We ran HSE06 hybrid DFT on indium-site molybdenum (Mo_In) in zinc-blende indium antimonide [F-43m] and found that its distance from the Mo atom to its nearest neighbour, Sb (charge 0) is 2.71 Å and its displacement of the Mo atom from the lattice site (charge 0) is 0.05 Å.